Q: What does r2SCAN with HSE06 band edges + a polaron self-interaction correction give for the point defect Gd_Sn in rutile tin dioxide (at the chemical-potential limit giving the lowest formation energy, Δμ(Gd) = -8.25 eV, Δμ(Sn) = -3.41 eV (elemental references)) (remark: the guest's 4f shell is frozen; not checked against measurements)?
A: The charge-state 0 formation energy (E_F at the VB maximum) is 3.29 eV.

Q: What does r2SCAN with HSE06 band edges give for the point defect Fᵢ in zinc oxide (at the chemical-potential limit giving the lowest formation energy, Δμ(F) = -2.81 eV (elemental reference)) (remark: a lower state may be missing; not checked against measurements)?
A: The charge-state +1 formation energy (E_F at the VB maximum) is 3.34 eV, the charge-state -1 formation energy (E_F at the VB maximum) is 3.90 eV and the defect formation enthalpy with the Fermi energy at midgap is 2.63 eV.